Calculated properties

PBEsol ΔSCF on r²SCAN+rVV10 geometries run on bare α-Al2O3(0001), surface Al atom (bonded to 3 O, and to O of the adsorbate; 0.5 Å above the adsorbate-free surface's top heavy atom) beside reacted EtCOOH (split into C3H5O2 (on Al) and H (on O)), coverage 0.73 per nm² (remark: other products may be lower) finished: Al 2p3/2 CLS relative to the substrate component = 0.17 eV